DFT results

high-pressure clinoenstatite (MgSiO3) (No. 15), Co atom occupying a Mg lattice site (Co_Mg), crystallographic site 4e, x/a = 0, y/b = 0.1, z/c = 0.25; r²SCAN with HSE06 band edges; unpaired electrons (charge +2) 1; unpaired electrons (charge +1) 0.00; unpaired electrons (charge 0) 3; unpaired electrons (charge -1) 2
As1.75Ni0.25Se3 (No. 14), random substitutional alloy; r²SCAN+rVV10; mean nearest neighbour distances (As–Se) 2.44 Å; mean nearest neighbour distances (Ni–Se) 2.38 Å
wurtzite AlN (No. 186), C–C defect pair (C_N–C_N); r2SCAN (remark: C_N–C_N(+4) may not be converged); binding energy (positive if they attract) (C_N(+1) + C_N(+3) → C_N–C_N(+4)) 3.52 eV
WSe2 (No. 187), (0001)-oriented surface, top layer Se, then W, Se, Se, W, Se and Se; r²SCAN+rVV10; cleavage energy 16.2 meV/Å²; tensile surface stress averaged over directions 0.0 N/m
KPa(AsO4)2 (No. 164), O-site vacancy (V_O), Wyckoff position 2d (1/3, 2/3, 0.01), most favorable growth conditions for the defect; r²SCAN with HSE06 band edges (remark: further charges may be stable; The perfect crystal gains by a distortion that a defect or a carrier set off in another calculation, so it is probably unstable at 0 K, and these numbers are for the undistorted form; Its formation energy is below zero at every Fermi level, so either the crystal takes up this defect in bulk, or a competing phase that would limit it isn't listed); formation energy with Fermi level at valence band top (charge +2) -2.49 eV; formation energy with Fermi level at valence band top (charge +1) -1.46 eV; formation energy with Fermi level at valence band top (charge 0) -0.39 eV
Cu2SiSeS2 (Imm2), N on Se's site, in the growth that favours it most; r²SCAN with HSE06 band edges; formation energy with Fermi level in mid gap 2.11 eV
Sr2RuO5 (No. 62), migration of the Sr vacancy, ion charge: 2, path: the easiest; HSE06 on a learned potential's paths; migration barrier 0.85 eV
Mg4Pd3Au (No. 166); r2SCAN; formation energy -0.69 eV per atom
C2H10As2N2O4 (No. 15), Cl atom occupying an O lattice site (Cl_O); HSE06; transition level above valence band (+1/0) 2.12 eV; transition level below conduction band (+1/0) 2.65 eV; transition level above valence band (0/-1) 2.23 eV; transition level below conduction band (0/-1) 2.54 eV
GaSb0.978N0.022 (No. 216), random substitutional alloy; HSE06; calculated band gap 0.50 eV
Th2NiB10 (No. 55), (100)-oriented surface, top layer half a layer of ThB2, then B and, on the other side, top layer half a layer of ThB2, then ThB2; r2SCAN; mean surface energy 2.42 J/m²; mean tensile surface stress averaged over directions 1.3 N/m
orthorhombic perovskite CaZrS3, Zr-site vacancy (V_Zr); r²SCAN with HSE06 band edges; transition level above valence band (+4/+2) 0.38 eV; transition level below conduction band (+4/+2) 1.65 eV; transition level above valence band (+2/0) 0.59 eV; transition level below conduction band (+2/0) 1.44 eV; transition level above valence band (0/-4) 1.11 eV; transition level below conduction band (0/-4) 0.91 eV